DFT results

## Im-3m Na(110) on Fd-3m TiW(110) [bcc (110)]
r²SCAN+rVV10 results
W_sep: 1.34 J/m^2
shortest interatomic distance across the interface: 3.04 Å
ΔΦ (Na relative to TiW): -1.70 eV

## ScB12 (100)/LaBi (100) stack
r²SCAN+rVV10 results
W_sep: 1.47 J/m^2
shortest interatomic distance across the interface: 2.37 Å
ΔΦ (ScB12 relative to LaBi): 1.26 eV